DFT results

1. tetragonal strontium zirconium titanium oxide (Sr2ZrTiO6) (space group P4/mmm): SevenNet-0 (machine-learned potential) mean atomic volume 13.5 Å³/atom
2. tetragonal ordered CdS0.5Te0.5 (space group P-4m2): PBEsol unit-cell parameter a 4.365 Å, lattice constant c 6.139 Å, ρ_calc 5.457 g/cc, average nearest-neighbor distance ⟨d_NN⟩ 2.620 Å, average distance between Te and its 4 nearest neighbours 2.777 Å
3. MnFePtNi (space group R3m), (11-20) surface, 4.0 Å film: PBEsol (remark: not the ground state) density of states within about 0.2 eV of the Fermi energy 1.218 states/eV per atom, spin polarisation near the Fermi level -36.42 %, largest atomic spin magnetic moment 3.807 μB
4. tetragonal MoWGeSi3 (space group P4mm), neutral Si-on-W antisite defect (Si_W), vs. pure elements, 24 atoms/cell: BLYP (remark: doubtful: it includes the strain energy of another functional's geometry) formation energy 5.02 eV
5. zinc-blende GaP (space group F-43m), Ge substituting for P, 1 in 16: PBE (remark: doubtful: it includes the strain energy of another functional's geometry) substitution energy 1.58 eV
6. InGaO3 (space group R3c): PET-OMat-S (machine-learned potential) enthalpy of mixing ΔH_mix from the R-3c end members In2O3 and Ga2O3 23.82 meV atom⁻¹
7. rhombohedral CdPbSSe (space group R3m), neutral Se-on-Pb antisite defect (Se_Pb), vs. pure elements, 28 atoms/cell: MACE-MPA-0 (machine-learned potential) (remark: doubtful: it includes the strain energy of another functional's geometry) formation energy 1.72 eV
8. trigonal cobalt(II) chloride (space group P-3m1), 2D slab, 3-layer slab: TPSS conduction band minimum below the vacuum level 5.61 eV
9. TiSiC2 (space group P3m1), V substituting for Si (site 2 of 2), under +2% of biaxial strain in the (0001) plane (on the ordered crystal's own axes), 12.5% V: PBEsol calculated width of the largest electronic gap close to E_F 1.231 eV, calculated E_LUMO − E_HOMO 0.000 eV
10. trigonal indium aluminum arsenide (InAl2As3) (space group P3m1), neutral Al monovacancy (V_Al) (site 2 of 2), supercell of 24 atoms: PBE+D3(BJ) (remark: doubtful: the moment doesn't fit the electron count, so bands are partly filled on this k-mesh) cell spin magnetic moment 0.673 μB, largest atomic spin magnetic moment 0.137 μB
11. Ga4AlPN4 (space group Imm2): SevenNet-0 (machine-learned potential) K_0 115 GPa
12. cubic MnFe intermetallic (space group Pm-3m): MACE-MPA-0 (machine-learned potential) mean atomic volume 11.1 Å³/atom
13. galena (lead(II) sulfide), (110)-oriented surface, film thickness 10.6 Å: HSE06 IP 4.63 eV [observed: PbS (Fm-3m): ionisation energy 5 eV (photoemission threshold)]
14. cubic ordered AlAs0.25P0.75 (space group Pm-3m): PBE K_0 96 GPa
15. triclinic SbI3Cl7F (space group P1): r2SCAN+rVV10 calculated VBM–CBM gap 1.48 eV
16. monoclinic Si2GeO6 (space group C2): PBEsol maximum zone-centre vibrational frequency of the computational cell 1099 1/cm, enthalpy of mixing ΔH_mix from the P3221 end members GeO2 and SiO2 10.22 meV atom⁻¹
17. WMoTe4 (space group Pm), sheet, 1 layer: PBEsol vacuum work function 4.52 eV
18. trigonal SnGe6C (space group P3m1), Sb replacing Sn (Sb_Sn), 1 out of 4: PBEsol substitution energy 0.96 eV
19. Ti2GaAs3 (space group P-6m2), neutral Ga vacancy, 24-atom cell: PBEsol density of states within about 0.4 eV of the Fermi energy 0.473 states/eV per atom
20. tetragonal ordered W0.5Mo0.5Si2 (space group I4_1/amd): PBEsol E_f -0.52 eV per atom
21. hcp Zn (space group P63/mmc), (0001) surface, 21.6 Å film: PBE (remark: doubtful: it includes the strain energy of another functional's geometry) surface formation energy 0.34 J/m^2 [observed: surface energy 0.575 J/m² (hcp, single crystal, (0001) face, cleavage)]
22. monoclinic cadmium mercury zinc telluride (CdHgZnTe3) (space group Cm): PBEsol (remark: doubtful: it includes the strain energy of another functional's geometry) E_f -0.29 eV per atom
23. trigonal Ga3NP2 (space group P3m1), As replacing N (As_N), 1 out of 4: HSE06+D3(BJ) calculated E_LUMO − E_HOMO 0.151 eV
24. monoclinic iridium cobalt silicide (IrCoSi2) (space group P2_1), (100)-oriented surface, film thickness 9.1 Å: PBEsol surface formation energy 2.54 J/m^2